Calculated properties

At the HSE06 on r2SCAN geometries level, an In atom (with a share of the trapped electrons; neighbours O at 2.13, 2.18, 2.22 and 2.23 Å; nearest metal Ga at 2.63 Å; 2.56 Å from the defect) at interstitial H (charge -1; as a hydroxyl; nearest metals Zn at 2.3 Å, Ga at 2.3 Å, In at 2.6 Å, Ga at 2.7 Å and Ga at 3.2 Å) in amorphous InGaZnO<sub>4</sub> (a-InGaZnO<sub>4</sub>) (remark: such values missed their lab check, which had only other elements; a learned potential made the glass; it may ionize in a larger cell; metals trap two of the electrons, and in HSE06 such forms are almost never as stable as charge +1; includes a lasting rearrangement of the glass; the sign means little, as η is near 1) shows a ¹¹⁵In quadrupole coupling C_Q (eQV_zz/h) of 230 MHz and an EFG tensor asymmetry of 0.86.